Computed values

| Formula | Space group | Case | Functional | Remark | Result | expt. |
|---|---|---|---|---|---|---|
| c-Zr₃N₄ | I4̄3d | Ru_Zr, site fraction 1/12 | RS-DDH+SOC | - | calculated gap between filled and empty levels 0.632 eV | - |
| Al₂C(112̄0) slab | P3̄m1 | 6.2 Å slab | LDA | - | work function 4.55 eV | - |
| TaAsTe | Immm | - | BLYP | - | density of states within about 0.2 eV of the Fermi level 0.525 states/eV per atom | - |
| Al₂NP(112̄0) slab | R3m | 6.9 Å slab | r²SCAN | - | calculated smallest direct gap 1.812 eV | - |
| ordered Cd₀.₅Zn₀.₅S₀.₇₅Te₀.₂₅ | R3m | - | PET-OMat-S (machine-learned potential) | - | lowest optical phonon at the zone centre (negative if imaginary) 27.44 cm⁻¹ | - |
| Sc₂PdAg | P4/mmm | - | HSE06 | - | density of states within about 0.2 eV of the Fermi level 0.540 states/eV per atom; mean Fermi velocity 6.862 10⁵ m/s | - |
| ScCoGa3 | Pm-3m | Si substituting for Ga (14-fold site), 1 in 18 | LDA | - | density of states within about 0.4 eV of the Fermi level 0.472 states/eV per atom | - |
| ordered InTe₀.₅Se₀.₅ | P2/m | - | vdW-DF2 | - | bulk modulus 18 GPa | - |
| TlFeBr3 | Pnma | (001) surface, 22.6 Å film | r²SCAN | - | magnetic moment 0.80 μB per atom | - |
| LaGa2SiGe | P3m1 | - | PET-OMat-S (machine-learned potential) | - | volume 22.7 Å³ per atom | - |
| ordered Cd₀.₈Zn₀.₂S | Imm2 | - | BEEF-vdW | doubtful: it includes the strain energy of another functional's geometry | formation energy -0.71 eV per atom | - |
| Ni₂CuIn₂ | P3̄m1 | Co_Cu, site fraction 1/6 | PBEsol | doubtful | net spin moment of the cell 2.519 μB | - |
| CsRbO | R3m | (11-20) surface, 6.2 Å film | PBEsol | - | electron affinity 1.67 eV | - |
| ZrTaAg(100) slab | P4/nmm | 8.5 Å slab | PBEsol | - | surface energy 2.05 J/m² | - |
| ordered CdS₀.₂₅Se₀.₇₅ | Pmn2₁ | Sb_Se (site 1 of 2), site fraction 1/12 | SevenNet-0 (machine-learned potential) | - | substitution energy 1.32 eV | - |
| B2 VRu | - | Ge_V, doped with 25% germanium | HSE06 | doubtful: the cells may be in different spin or electronic states, so their differences needn't come from the stated change | density of states within about 0.4 eV of the Fermi level 0.410 states/eV per atom | - |
| MnRhCl6 | C2 | sheet, 2 layers | LDA | - | largest spin moment on one atom 3.548 μB | - |
| PdNi₃B₂(110) slab | Fmm2 | 5.6 Å slab | HSE06 | doubtful: it includes the strain energy of another functional's geometry | surface energy 1.98 J/m² | - |
| MgO | Fm-3m | Pb substituting for Mg, 1 in 27 | DD-RSH-CAM | - | calculated widest gap near the Fermi level 5.460 eV; calculated gap between filled and empty levels 5.460 eV | undoped MgO (magnesia, Fm-3m): band gap 7.8 eV |
| LaCuO3 | R-3c | In substituting for Cu, 1 in 8 | r²SCAN | - | lattice constant a 5.541 Å; lattice constant c 13.31 Å; mean distance from the doped site to its 6 nearest neighbours 2.098 Å; change in volume per atom 2.931 % | - |
| La₂PtAl(112̄0) slab | R3m | 6.8 Å slab | HSE06 | - | work function 3.23 eV | - |
| NaYTl₂Cl₆ | R3̄ | - | HSE06 | - | calculated band gap 5.31 eV | - |
| BeZnSn₂As₄(100) slab | I4̄ | 8.6 Å slab | HISS+SOC | - | calculated band gap 1.37 eV | - |
| Y6Mg3ZnGa2 | Cm | - | r²SCAN | - | density 4.528 g/cm³; mean distance to the nearest neighbour 3.085 Å; lattice constant a 15.62 Å; lattice constant b 5.170 Å; lattice constant c 8.982 Å; β of the conventional cell 124.9 ° | - |